First-principles data

Within DFT (r2SCAN), the (130) surface of orthorhombic ordered Fe3Ga0.5Al0.5 (Cmmm) is found to have a H adsorption energy (r2SCAN) of -1.00 eV, a Cl adsorption energy (r2SCAN) of -2.13 eV and a r²SCAN adsorption energy difference ΔE_H* − ΔE_Cl* of 1.13 eV.
Within DFT (r2SCAN), the (001) surface of tetragonal Ta18Ru7 (I4/mmm) (slab: large) is found to have a H adsorption energy (r2SCAN) of -0.40 eV.
orthorhombic Ta2MoSi6 (C222) (slab: large) was studied in DFT (r2SCAN), where its H adsorption energy (r2SCAN) equals -0.38 eV.
Within DFT (r2SCAN), the (101) surface of NiPbBi2 (Pnma) (slab: large) is found to have a H adsorption energy (r2SCAN) of 0.65 eV.
Ba2Au12Ge7 (P-3) was studied in DFT (r2SCAN), where its H adsorption energy (r2SCAN) equals -0.14 eV, its CO adsorption energy (r2SCAN) equals -0.34 eV and its ΔE(H*) − ΔE(CO*) computed with r2SCAN equals 0.20 eV.
The (0001) surface of rhombohedral Th2Ta4Al7 (R-3m) (slab: large) was studied in DFT (r2SCAN), where its H adsorption energy (r2SCAN) equals -0.39 eV.
Within DFT (r2SCAN), the (0001) surface of Co8NiCu6 (P3m1) is found to have a H adsorption energy (r2SCAN) of -0.31 eV, a S adsorption energy (r2SCAN) of -1.28 eV and a r²SCAN adsorption energy difference ΔE_H* − ΔE_S* of 0.96 eV.
The (3-2-12) surface of rhombohedral Co2Ni2Ga3 (R3) (slab: large) was studied in DFT (r2SCAN), where its H adsorption energy (r2SCAN) equals -0.73 eV, its S adsorption energy (r2SCAN) equals -1.86 eV and its r²SCAN adsorption energy difference ΔE_H* − ΔE_S* equals 1.12 eV.
Within DFT (r2SCAN), tetragonal HfPt6Sn (P4/mmm) is found to have a H adsorption energy (r2SCAN) of -0.61 eV.
The (001) surface of tetragonal KBaNb5O9 (P4mm) (slab: large) was studied in DFT (r2SCAN), where its H adsorption energy (r2SCAN) equals 0.21 eV, its S adsorption energy (r2SCAN) equals -0.90 eV and its r²SCAN adsorption energy difference ΔE_H* − ΔE_S* equals 1.11 eV.
Within DFT (r2SCAN), the (001) surface of HfSiAs (P4/nmm) (slab: large) is found to have a H adsorption energy (r2SCAN) of -0.42 eV.
Within DFT (r2SCAN), the (123) surface of orthorhombic Sm3Pd3Ga8 (Immm) is found to have a H adsorption energy (r2SCAN) of -0.51 eV.
Within DFT (r2SCAN), the (10-14) surface of rhombohedral molybdenum diboride (slab: large) is found to have a H adsorption energy (r2SCAN) of -0.90 eV, a S adsorption energy (r2SCAN) of -2.07 eV and a r²SCAN adsorption energy difference ΔE_H* − ΔE_S* of 1.18 eV.
monoclinic BaPd2Bi2 (P2_1/m) (slab: large) was studied in DFT (r2SCAN) (remark: −0.41 eV on another face), where its H adsorption energy (r2SCAN) equals 0.02 eV.
Within DFT (r2SCAN), the (100) surface of tetragonal Ti2CN (I4_1/amd) is found to have a H adsorption energy (r2SCAN) of 0.06 eV.
Within DFT (r2SCAN), the (001) surface of orthorhombic Pd3B (Pnma) is found to have a H adsorption energy (r2SCAN) of -0.49 eV, a S adsorption energy (r2SCAN) of -1.53 eV and a r²SCAN adsorption energy difference ΔE_H* − ΔE_S* of 1.04 eV.